compound, space group, system, functional, remark, result
(1 1 0)-oriented SnHgS2 surface, P-1, t_film = 9.2 Å, MACE-MPA-0 (machine-learned potential), -, surface energy 0.2 J/m²
(1 1 0)-oriented TaRuFeAl surface, F-43m, t_film = 17.0 Å, PBEsol, -, work function 4.7 eV
Ca2SF2, -, "(11-20) film, about 10 Å thick (on the ordered crystal's own axes)", WC, -, EA 1.5 eV
BaMoF6, R-3m, "(11-20) surface, 3.7 Å film", PBEsol, -, EA 4.6 eV
CuHgF5, C2/m, "Ag dopant on a Hg site, 1 in every 4 substituted", r2SCAN, -, substitutional energy 0.8 eV
HfAlC2, P4/mmm, "neutral Hf vacancy defect, 32-atom host supercell, chemical potentials taken from the elemental phases", MS-PBEl, doubtful: it includes the strain energy of another functional's geometry, defect formation energy 8.3 eV
TiVO4, P21/m, -, LDA+U, -, CBM effective mass 1.38 m0
Co2AgCu, I4/mmm, "(100) surface, 5.3 Å film", HSE06, doubtful: it includes the strain energy of another functional's geometry, surface energy 1.1 J/m²
Na2CdSnO4, P2/m, "N dopant on an O site (next to 1 Cd, 3 Na and 2 Sn), 1 in every 16 substituted", HSE06, -, calculated largest gap near EF 2.121 eV; calculated occupied-unoccupied gap 2.121 eV; net spin magnetisation per cell 1 μ_B; highest spin magnetic moment among all atomic sites 0.694 μ_B
Ba5Ge2Bi, I4/mcm, "neutral Ge interstitial, 32-atom cell", HISS, -, electronic DOS in a window of about ±0.4 eV centered on the Fermi energy 0.310 states/eV per atom
Hf3Si2, P4/mbm, "Sb dopant on a Si site, 1 in every 12 substituted", PBEsol, -, electronic DOS in a window of about ±0.4 eV centered on the Fermi energy 0.640 states/eV per atom
(10-10)-oriented CrPdP surface, P-62m, t_film = 16.4 Å, PBEsol, -, electronic DOS in a window of about ±0.2 eV centered on the Fermi energy 0.422 states/eV per atom; spin polarization around the Fermi energy 52.37 %; highest spin magnetic moment among all atomic sites 3.173 μ_B